First-principles data

According to DFT-PBEsol, a neutral missing N atom (site 2 of 4) in Mg<sub>2</sub>SnGeN<sub>4</sub> (Pc, #7) (32-atom cell) has a total magnetic moment per cell of 0.996 μB and a maximum site-projected spin moment of 0.181 μB.

At the SevenNet-l3i5 (machine-learned potential) level, Ba<sub>2</sub>AuO<sub>2</sub>Br (R-3m, #166) shows an elastic constant C<sub>44</sub> of 7.39 GPa, an isotropic Poisson ratio (VRH) of 0.368, a longitudinal acoustic velocity (polycrystalline average) of 3.049 km/s, a polycrystalline shear wave velocity of 1.392 km/s and a Debye temperature Θ<sub>D</sub> from the average sound velocity of 153.9 K.

At the DFT (r2SCAN) level, ScCuSeS (Cm) shows a polycrystalline shear wave velocity of 2.806 km/s and a Debye temperature Θ<sub>D</sub> from the average sound velocity of 347.6 K.

At the DFT (r2SCAN) level, BaCuSb(11-20) (P6<sub>3</sub>/mmc, #194) (4.5 Å film) shows an ionization potential (IP) of 3.39 eV.